the reaction Rh(CH2CHCH2)(CO)* → Rh(CH2CHCH2)* + CO* on Rh(211)
functional: RPBE//rev-vdW-DF2
remark: this method puts whole depositions too far uphill
reaction energy relative to isolated adsorbed species, without coadsorbate interactions: -0.11 eV

pristine Mo(110), reaction Ru(EtCp)2 → C14H17Ru* + H* (by C-H scission; Ru(EtCp)2 = bis(ethylcyclopentadienyl)ruthenium) at a full inhibitor layer of (dimethylamino)trimethylsilane (bound by SiMe3(NMe2) → SiC5H14N* + ½ H2; 2.0 per nm²), less one molecule per cell,, 1.54 nm² cell
functional: optB88-vdW//r2SCAN+rVV10
remark: not checked against measurements
ΔE_r for forming the adsorbed products from the non-interacting reactants: -2.60 eV

reaction Ru(EtCp)* + O* → Ru* + cyclo[C(CH2CH3)CHCH(O)CHCH]* on Ru(10-11)
functional: rev-vdW-DF2
remark: this method puts whole depositions too far uphill
reaction energy relative to isolated adsorbed species, without coadsorbate interactions: 1.10 eV

the reaction Si3H8* → SiH3SiHSiH3* + H* on Ru/Si-terminated CsCl-type RuSi(110) precovered with 1.2 dmbd per nm², 1.7 nm² cell, dmbd: 2,3-dimethylbutadiene
functional: rev-vdW-DF2
remark: not checked against measurements; an adsorbate has partly split; it may split as it lands; a bond is so stretched that an adsorbate may be little more than its pieces; an adsorbed state may be short-lived
reaction energy relative to isolated adsorbed species, without coadsorbate interactions: 0.56 eV

OH-terminated a-WO₃ (4.1 OH/nm²) as a model for tungsten native oxide, reaction O-H* + Ru(tmm)(CO)3 → O-Ru(CO)3(tmm·H)* (Ru(tmm)(CO)3 = tricarbonyl(trimethylenemethane)ruthenium) at a full inhibitor layer of (dimethylamino)trimethylsilane (bound by SiMe3(NMe2) + H* → SiC3H9* + C2H7N; 2.7 per nm²), less one molecule per cell,, 1.46 nm² cell
functional: optB88-vdW//r2SCAN+rVV10
remark: not checked against measurements; one patch of a glass that a learned potential made
ΔE_r for forming the adsorbed products from the non-interacting reactants: 0.98 eV

amorphous SiO₂ with 4.1×10¹⁴ OH/cm², reaction O-H* + Ru(EtCp)2 → O-Ru(EtCp)* + EtCpH (Ru(EtCp)2 = bis(ethylcyclopentadienyl)ruthenium) at a full inhibitor layer of CF3COOH (bound by CF3COOH + OH* → C2O2F3* + H2O; 3.4 per nm²), less one molecule per cell,, 1.45 nm² cell
functional: HSE06-D3(BJ)//r2SCAN+rVV10
remark: not checked against measurements; one patch of a glass that a learned potential made; the separated products may be too high; the slab has a lower form
reaction energy from the separated reactants to the separated products: 2.10 eV

non-crystalline Nb₂O₅, reaction Nb-O + H2O → Nb-OH + H-O of one molecule with one Nb-O bond, at one 1.86 Å bond picked for a low transition state and for a low product, with the attacked Nb bonded to 5 O, and the leaving O to 2 Nb at an angle of 110° to the bond
functional: r2SCAN on r2SCAN+rVV10 geometries
remark: the same calculation in r2SCAN+rVV10 missed its lab check on reaction energies; a learned potential made the glass; other bonds change too; the search is unsure in glasses with a metal; the attacked bond doesn't fully break; counted from a lower form of the glass
net reaction energy E_rxn (reference: molecule in vacuum and empty glass matrix, negative values favorable): -1.12 eV

rearrangement of adsorbed Ta(NH₂)I to adsorbed Ta(HI)(NH) on the N-terminated (101̄1) surface of ε-TaN
functional: RPBE//rev-vdW-DF2
remark: this method puts whole depositions too far uphill
reaction energy relative to isolated adsorbed species, without coadsorbate interactions: 1.82 eV

Si₀.₅Ge₀.₅(100)-(2×1):Cl (1 Cl per dimer atom), reaction B2H6 → B2H5* + H*, 1.22 nm² cell
functional: ωB97M-V//r2SCAN+rVV10
remark: not checked against measurements; one random arrangement of the alloy
ΔE_r for forming the adsorbed products from the non-interacting reactants: 0.56 eV

amorphous Si₃N₄ with 4.3 NH₂ and 4.3 NH per 100 Å² of surface, reaction N-H* + PH3 → N-PH2* + H2, 1.16 nm² cell
functional: HSE06-D3(BJ)//r2SCAN+rVV10
remark: not checked against measurements; its edge-sharing tetrahedra may be unusually reactive; one patch of a glass that a learned potential made; the slab has a lower form
ΔE_r for forming the adsorbed products from the non-interacting reactants: 0.13 eV
reaction energy from the separated reactants to the separated products: 0.25 eV
ΔE_des (gaseous product): 0.12 eV

pristine W(110), reaction [C4H10O3P]* + Mo(PhEt)2 → [C4H10O3P]Mo(PhEt)* + PhEt (Mo(PhEt)2 = bis(ethylbenzene)molybdenum) at a full inhibitor layer of butylphosphonic acid (bound by BuPO3H2 → PC4H10O3* + ½ H2; 5.4 per nm²), less one molecule per cell,, 1.48 nm² cell
functional: r2SCAN+rVV10
remark: not checked against measurements; the reference layer relaxed to a lower form
reaction energy from the separated reactants to the separated products: 2.45 eV

amorphous HfO₂ with 6.7×10¹⁴ OH/cm², reaction OH* + PhPO3H2 → C6H6O3P* + H2O (with further changes of bonds; PhPO3H2 = phenylphosphonic acid), 1.19 nm² cell
functional: optB88-vdW//r2SCAN+rVV10
remark: not checked against measurements; one patch of a glass that a learned potential made; other bonds change too
reaction energy from the separated reactants to the separated products: -2.18 eV

Ir(CO)_ads → Ir_ads + CO_ads on iridium (111)
functional: r2SCAN+rVV10//rev-vdW-DF2
remark: this method puts whole depositions too far uphill
reaction energy relative to isolated adsorbed species, without coadsorbate interactions: 0.08 eV

the reaction CCHCHCHCHC* → CHCHCHC* + CHC* on Si-terminated C54-TiSi2(111)
functional: optB88-vdW//rev-vdW-DF2
remark: not checked against measurements; the surface itself rearranges
reaction energy relative to isolated adsorbed species, without coadsorbate interactions: 0.35 eV

Si(001)-2x1:H, reaction Cl(g) + H* → HCl(g) (abstraction by a radical) at a surface Si atom, 2.36 nm² cell
functional: RPBE//r2SCAN+rVV10
remark: not checked against measurements; the path is probably at a poor site
reaction energy from separated reactants to separated products: -1.13 eV
reaction energy ΔE, separated reactants → adsorbed products (before desorption): -1.11 eV
desorption energy of the volatile product: -0.03 eV